DFT results

aqueous-phase deprotonation [In(C<sub>2</sub>H<sub>8</sub>N<sub>2</sub>)(H<sub>2</sub>O)<sub>4</sub>]³⁺ → [In(C<sub>2</sub>H<sub>8</sub>N<sub>2</sub>)(OH)(H<sub>2</sub>O)<sub>3</sub>]²⁺ + H⁺, ligand, in any protonation state: ethylenediamine / PBE0-D3(BJ)/SMD//B3LYP-D4 with no outer waters and a literature proton hydration energy (remark: the same calculation in ωB97M-V/SMD missed its lab check; the method's mean absolute error on like measurements is 4.1 log units) / pKa at 25 °C: 1.5
aqueous-phase deprotonation [Ga(NH<sub>3</sub>)<sub>2</sub>(H<sub>2</sub>O)<sub>4</sub>]³⁺ → [Ga(NH<sub>3</sub>)<sub>2</sub>(OH)(H<sub>2</sub>O)<sub>3</sub>]²⁺ + H⁺ / ωB97M-V/SMD//B3LYP-D4 with 12 explicit outer waters plus a DLPNO-CCSD(T) correction found without them (remark: the same calculation in ωB97M-V/SMD missed its lab check; the method's mean absolute error on like measurements is 1.9 log units) / pKa at 25 °C: 1.6